* InSb [Pmma], start: HSE06: G0W0 from HSE06 with spin-orbit coupling margin of the class by G0W0 1.68 eV
* K2ZnSn [P63/mmc], start: HSE06: G0W0 from HSE06 with spin-orbit coupling margin of the class by G0W0 0.04 eV, inversion energy by G0W0 (negative if inverted) 0.04 eV
* Ga8GeAs6Te [F-43m], start: HSE06: G0W0 from HSE06 with spin-orbit coupling margin of the class by G0W0 0.95 eV, inversion energy by G0W0 (negative if inverted) 0.95 eV, lasting inversion energy by G0W0 0.95 eV
* LiBa2Ge3 [P6/mmm], start: HSE06: G0W0 from HSE06 with spin-orbit coupling margin of the class by G0W0 0.09 eV